{"formula": "ZrSi", "sg": "F-43m", "xc": "hybrid DFT (HSE06)", "calculated minimum direct band gap [eV]": 0.436}
{"formula": "PdAuZn", "sg": "I4mm", "xc": "optB88-vdW", "formation energy [eV/atom]": -0.33}
{"formula": "Ru5Ag3", "sg": "Amm2", "xc": "DFT (PBEsol)", "room-temperature resistivity [uOhm cm]": 72.4}
{"formula": "MgCd4O5", "sg": "I-4", "xc": "DFT-LDA", "remark": "doubtful: the gap is so narrow that the bands may be crossed or inverted", "calculated electronic band gap [eV]": 0.14}